Calculations on Al2Te3 (aluminum telluride) in I41md, tetragonal with GGA-PBEsol yield an electron effective mass m* of 0.36 m_e. Calculations on CsGeI2Br in Pmmm, orthorhombic with PET-MAD-S 1.6 (machine-learned potential) yield an incompressibility of 19 GPa. Calculations on Co4Cu5Ni in P2/m, monoclinic (at the lattice parameters of Co4Pt5Ni) with GGA-PBEsol yield a magnetic moment per atom of 0.74 Bohr magnetons per atom. Calculations on YZnPS in R-3m, rhombohedral with r²SCAN+D3(BJ) yield an electron effective mass m* of 0.38 m_e. With HSE06 hybrid DFT, we obtain for Ta4Pd in I4/m, tetragonal a heat of formation of -0.15 eV per atom. With PBEsol+D3, we obtain for In3Se2S in P3m1, trigonal (remark: doubtful: it includes the strain energy of another functional's geometry) a heat of formation of -0.52 eV per atom. Calculations on LaCuO3 in R-3c with revTPSS yield an electronic density of states near the Fermi level (within about 0.2 eV) of 0.275 states/eV per atom. With MS1, we obtain for Sc2Bi2TeSe in P4mm an electronic density of states near the Fermi level (within about 0.2 eV) of 0.147 states/eV per atom. Calculations on Ag2In2GaSn3 in C222, orthorhombic (+2% biaxial strain parallel to (100)) with r2SCAN meta-GGA (remark: doubtful: the k-mesh, or the interpolation on it, may be too coarse) yield a strain perpendicular to the (100) plane of -1.960 %. Calculations on GaCoF6 in R-3, rhombohedral (uniaxial strain ε = +1.5% along [0001]) with v2-sregTM yield a spin polarization P close to the Fermi level of -99.99 % and a maximum site-projected spin moment of 3.193 Bohr magnetons. With r2SCAN meta-GGA, we obtain for BaRu2SiP in I4mm, tetragonal (uniaxial strain ε = -3% along [001]) a mean atomic volume of 19.8 A^3/atom. Calculations on monoclinic benzene (C6H6) (+3% biaxial strain parallel to (001)) with PBEsol+D3(BJ) (remark: doubtful) yield a reciprocal of the direction-averaged inverse hole effective mass of 2.879 m_e.